compound, case, theory, remark, result
free-standing slab model of the anatase (I41/amd) TiO2 (100) surface containing 8 cation layers, "2×1 cell, with 4 × (O replaced by 2 F) on each face per 72 Å² cell", r²SCAN+rVV10, not checked against measurements, "effective coordination number in cation layer 1 (counted from the surface, mean of both faces) 5.5; effective coordination number in cation layer 2 (counted from the surface, mean of both faces) 5.9; effective coordination number in cation layer 3 (counted from the surface, mean of both faces) 5.9; effective coordination number in cation layer 4 (counted from the surface, mean of both faces) 6.0"
a free-standing (100) film of 12 cation layers cut from monoclinic (P21/c) HfO2, bare, r²SCAN+rVV10, not checked against measurements, "effective coordination number in cation layer 1 (counted from the surface, mean of both faces) 5.3; effective coordination number in cation layer 2 (counted from the surface, mean of both faces) 6.7; effective coordination number in cation layer 3 (counted from the surface, mean of both faces) 6.8; effective coordination number in cation layer 4 (counted from the surface, mean of both faces) 6.8; effective coordination number in cation layer 5 (counted from the surface, mean of both faces) 6.8; effective coordination number in cation layer 6 (counted from the surface, mean of both faces) 6.8"
free-standing (001) slab of polar orthorhombic (Pca21) ZrO2 with 6 cation layers, "polar axis c, with 1 × (O²⁻ added on the positive face and O²⁻ taken off on the negative face) per 27 Å² cell, faces named by its polarization as cut", r²SCAN+rVV10, "not checked against measurements; the film left that phase as it relaxed, and what it became depends on the search", effective coordination number in cation layer 1 (counted from the polarization's positive face) 5.0; effective coordination number in cation layer 2 (counted from the polarization's positive face) 6.7; effective coordination number in cation layer 3 (counted from the polarization's positive face) 6.7; effective coordination number in cation layer 4 (counted from the polarization's positive face) 6.6; effective coordination number in cation layer 5 (counted from the polarization's positive face) 6.3; effective coordination number in cation layer 6 (counted from the polarization's positive face) 4.9
a free-standing (010) film of 6 cation layers cut from non-polar orthorhombic (Pbcn) Hf0.5Zr0.5O2, "indexed on a 4.9 × 5.7 × 5.2 Å cell, Hf and Zr in alternate planes, with 1 H2O taken up on each face per 26 Å² cell", r²SCAN+rVV10, not checked against measurements; it may have no barrier to the lower form; sensitive to the arrangement of H; only metastable, effective coordination number in cation layer 1 (counted from the face with the higher vacuum level) 5.2; effective coordination number in cation layer 2 (counted from the face with the higher vacuum level) 5.8; effective coordination number in cation layer 3 (counted from the face with the higher vacuum level) 5.8; effective coordination number in cation layer 4 (counted from the face with the higher vacuum level) 5.8; effective coordination number in cation layer 5 (counted from the face with the higher vacuum level) 5.8; effective coordination number in cation layer 6 (counted from the face with the higher vacuum level) 5.2